{"formula": "AlInScN3", "sg": "P3m1", "case": "keeping the ScInGaN3 lattice", "xc": "PBE0", "theoretical E_g [eV]": 3.60}
{"formula": "ordered Cd0.5Zn0.5S0.5Se0.5", "sg": "Pmm2", "xc": "r2SCAN", "remark": "without LO-TO splitting", "top zone-centre optical mode [cm⁻¹]": 269}
{"formula": "ordered Ga0.4Al0.6As0.8Sb0.2", "sg": "R3m", "xc": "PET-OMat-S+D3(BJ) (machine-learned potential)", "ΔE_f [eV/atom]": -0.27}
{"formula": "SnVS4", "case": "two-dimensional structure, both in-plane lattice constants changed by +2%", "xc": "PBEsol", "lowest zone-centre optic mode frequency (negative when imaginary) [cm⁻¹]": -175.4}